Calculated properties

DFT (PBEsol) run on NdNiAl [No. 62] finished: mean atomic volume = 18.7 Å³/atom
r²SCAN+rVV10, averaged at 300 K run on α-quartz-type GaAsO4 [P3121] finished: mean hole effective mass mh* = 12.68 m₀
PBE run on Ta Σ5(210) with Ni finished: solute segregation energy ΔE_seg = -1.01 eV per solute, embrittlement energy = -0.182 eV per solute, E_seg of the least bound solute = -1.01 eV, grain boundary excess length = 0.657 Å
r²SCAN+rVV10 run on B2 CaPd(2 1 1) surface finished: surface energy γ = 1.05 J/m²
r2SCAN meta-GGA run on LaIr3Ga2 [P6/mmm] finished: net magnetization = 0.00 Bohr magnetons per atom
optB86b-vdW run on Sc2SiI2 [R-3m] finished: sliding energy barrier = 1.20 meV Å⁻², sliding energy barrier (higher value if there are two interlayer gaps) = 1.20 meV Å⁻²
HSE (33% exact exchange) defect energies in mass action run on GaSb with Zn impurities at 10^20.18 cm⁻³, grown at 700 °C under conditions corresponding to 0.6 on a scale from anion-poor (0) to anion-rich (1) finished: log₁₀ of the free-hole density nh in cm⁻³ = 20.18, solute supersaturation Δμ = -0.246 eV
r²SCAN+rVV10 run on Ba5Al4Si4H6(0001) surface [No. 166] finished: surface energy γ = 0.39 J/m²
r2SCAN meta-GGA run on Ho3Ir2Pt [No. 164] finished: energy relative to competing phases = 29 meV per atom
learned potential, on a structure that it relaxed and DFT didn't run on LaIrAgSn2(0 0 1) surface [No. 129] finished: carbon adatom adsorption energy Ead predicted by an ML potential on its own relaxed structure = 3.08 eV, MLIP adsorption energy of CH3 (MLIP-relaxed structure) = 0.93 eV, ΔE_C* − ΔE_CH3* (ML potential, structure optimized with the same potential) = 2.15 eV
HSE06 hybrid DFT run on In4Si3O8 [C2] finished: theoretical smallest direct gap = 1.11 eV
r2SCAN meta-GGA run on NaOH [Pnma] finished: calculated density = 2.23 g/cm^3, cohesive energy Ec = 3.51 eV/atom [experiment: NaOH (Cmcm): density 2.03 g/cm³, cohesive energy 999.75 kJ/mol, or 3.4539 eV per atom (enthalpy of atomisation at 298 K)]
PBEsol run on Si: silicon with 1 B and 2 Sb added, and 2 Si removed, structure fb6786 finished: E − E_start = -0.09 eV
r2SCAN meta-GGA run on Ca6InAsO2 [Fm-3m] finished: net magnetization = 0.00 Bohr magnetons per atom
PBEsol run on MoS2: monolayer MoS2 with 1 Ni and 3 O added, structure 677d2c finished: E − E_start = 2.34 eV
HSE06 hybrid DFT run on sodium bismuthate(V) [No. 161] finished: ΔHf = -1.04 eV/atom